Calculated properties

| crystal | symmetry | system | functional | remark | result | experimental value |
|---|---|---|---|---|---|---|
| Al7CuLa2 | P4mm | substitutional barium on the lanthanum site (BaLa) (next to 16 Al), 25% Ba | WC | - | electronic density of states near the Fermi level (within about 0.4 eV) 0.331 states/eV per atom | - |
| VOCl | - | 2D sheet | GGA-PBEsol | - | electronic density of states near the Fermi level (within about 0.4 eV) 0.740 states/eV per atom; spin polarization P close to the Fermi level 97.92 %; largest local magnetic moment (spin contribution) 1.849 Bohr magnetons | - |
| TaSnSe4 | P-3m1 | neutral F interstitial, 24-atom cell | LAK | - | electronic density of states near the Fermi level (within about 0.4 eV) 0.267 states/eV per atom | - |
| CrNb3S6 | P6322 | neutral Cr-on-Nb antisite (site 2 of 2), 40-atom cell | GGA-PBE | - | electronic density of states near the Fermi level (within about 0.4 eV) 0.234 states/eV per atom; spin polarization P close to the Fermi level 73.60 %; total spin magnetic moment of the cell 13.07 Bohr magnetons; largest local magnetic moment (spin contribution) 3.241 Bohr magnetons | - |
| TaNbW2S8 | - | sheet | r²SCAN | - | electronic density of states near the Fermi level (within about 0.4 eV) 0.388 states/eV per atom | - |
| HfTiSi2Ge2 | P2 | - | r²SCAN | - | electronic density of states near the Fermi level (within about 0.4 eV) 0.320 states/eV per atom | - |
| In2NAs | P3m1 | - | DFT-LDA | - | electronic density of states near the Fermi level (within about 0.4 eV) 0.198 states/eV per atom | - |
| TaWSe4 | P-6m2 | neutral Ta vacancy, 24-atom cell | PBE+D3(BJ) | - | electronic density of states near the Fermi level (within about 0.4 eV) 0.273 states/eV per atom | - |
| ZrCo2Si2 | I4/mmm | substitutional iron on the cobalt site (FeCo), 10% Fe | GGA-PBEsol | - | electronic density of states near the Fermi level (within about 0.4 eV) 0.577 states/eV per atom | - |
| Mo2W2SeTe7 | Pm | neutral vacant tungsten site (VW) (next to 2 Se, 4 Te and 2 W), 24-atom cell | rVV10 | - | electronic density of states near the Fermi level (within about 0.4 eV) 0.520 states/eV per atom | - |
| MoW2NbSe8 | Pmm2 | substitutional iron on the tungsten site (FeW) (site 2 of 2), 1 in 4 | PBE+D3(BJ) | doubtful | electronic density of states near the Fermi level (within about 0.4 eV) 0.122 states/eV per atom | - |
| MoTiS2Se2 | P3m1 | neutral vacant sulfur site (VS) (site 2 of 4), 36-atom cell | PBE+D3(BJ) | - | electronic density of states near the Fermi level (within about 0.4 eV) 0.342 states/eV per atom | - |
| MoTaSe4 | P-6m2 | substitutional bismuth on the selenium site (BiSe) (next to 3 Ta), 1 in 16 | optB86b-vdW | - | electronic density of states near the Fermi level (within about 0.4 eV) 0.311 states/eV per atom | - |
| D022 VAl3 | I4/mmm | neutral Al vacancy (site 2 of 2), 36-atom cell | GGA-PBE | - | electronic density of states near the Fermi level (within about 0.4 eV) 0.405 states/eV per atom; spin polarization P close to the Fermi level -14.68 %; total spin magnetic moment of the cell 2.151 Bohr magnetons; largest local magnetic moment (spin contribution) 0.273 Bohr magnetons | - |
| Al6TaNb | Cmmm | substitutional germanium on the aluminum site (GeAl) (site 2 of 3), 1 in 24 | r²SCAN | - | electronic density of states near the Fermi level (within about 0.4 eV) 0.176 states/eV per atom | - |
| AlTa3C2 MAX phase | - | - | r²SCAN | - | electronic density of states near the Fermi level (within about 0.4 eV) 0.183 states/eV per atom | - |
| Si2CGe | P63mc | - | GGA-PBEsol | - | electronic density of states near the Fermi level (within about 0.4 eV) 0.199 states/eV per atom | - |
| SnSTe | - | 2D sheet | PBE+D3(BJ) | - | electronic density of states near the Fermi level (within about 0.4 eV) 0.263 states/eV per atom | - |
| TiHfN2 | P4/mmm | neutral titanium antisite on the hafnium site (TiHf), 32-atom cell | PW91 | - | electronic density of states near the Fermi level (within about 0.4 eV) 0.417 states/eV per atom | - |
| RbTl2Bi | I4/mmm | neutral Rb vacancy, under -0.8% of biaxial strain in the (001) plane, 32-atom cell | GGA-PBEsol | - | electronic density of states near the Fermi level (within about 0.4 eV) 0.265 states/eV per atom | - |
| Mg3Cd4 | C2/m | - | GGA-PBE | - | electronic density of states near the Fermi level (within about 0.4 eV) 0.351 states/eV per atom | - |
| Nb3TaSe8 | P2/m | substitutional vanadium on the niobium site (site 1 of 2), 1 in 6 | r²SCAN | - | electronic density of states near the Fermi level (within about 0.4 eV) 0.490 states/eV per atom; spin polarization P close to the Fermi level 33.71 %; total spin magnetic moment of the cell 5.728 Bohr magnetons; largest local magnetic moment (spin contribution) 2.022 Bohr magnetons | - |
| Zr2Hf3N5 | Immm | - | rSCAN | - | electronic density of states near the Fermi level (within about 0.4 eV) 0.296 states/eV per atom | - |
| In2Ni3Sb2 | Cm | - | r²SCAN | - | electronic density of states near the Fermi level (within about 0.4 eV) 0.442 states/eV per atom | - |
| V5Si3 | P63/mcm | W substituting for V (8-fold site), 1 in 20 | r²SCAN | - | electronic density of states near the Fermi level (within about 0.4 eV) 0.716 states/eV per atom; spin polarization P close to the Fermi level 11.46 %; largest local magnetic moment (spin contribution) 0.804 Bohr magnetons | - |
| Al8MoTi3 | Imm2 | neutral titanium antisite on the aluminum site (TiAl) (site 1 of 8), 24-atom cell | vdW-DF-cx | - | electronic density of states near the Fermi level (within about 0.4 eV) 0.580 states/eV per atom | - |
| tetragonal WSi2 | I4/mmm | - | rSCAN | - | electronic density of states near the Fermi level (within about 0.4 eV) 0.106 states/eV per atom | - |
| NiMoP | P-62m | - | r²SCAN | - | electronic density of states near the Fermi level (within about 0.4 eV) 0.613 states/eV per atom | - |
| BiVP2Br2 | Pm | - | PBE+D3(BJ) | - | electronic density of states near the Fermi level (within about 0.4 eV) 0.403 states/eV per atom; spin polarization P close to the Fermi level 25.51 %; largest local magnetic moment (spin contribution) 0.238 Bohr magnetons | - |
| Ni2Al5 | P63/mmc | Ag substituting for Ni (9-fold site), 1 in 8 | r²SCAN | - | electronic density of states near the Fermi level (within about 0.4 eV) 0.310 states/eV per atom | - |
| NiAs-type MnSb | P63/mmc | - | GGA-PBE | - | electronic density of states near the Fermi level (within about 0.4 eV) 0.668 states/eV per atom; spin polarization P close to the Fermi level -16.63 %; largest local magnetic moment (spin contribution) 3.235 Bohr magnetons | ordered moment = 3.3 μB (powder, for Mn, 293 K, form factor extrapolated to H = 0, neutron diffraction) |
| MoW3Ge3Si5 | Cm | substitutional zinc on the germanium site (ZnGe) (next to 1 Ge, 4 Si and 5 W), 16.7% Zn | GGA-PBE | - | electronic density of states near the Fermi level (within about 0.4 eV) 0.266 states/eV per atom | - |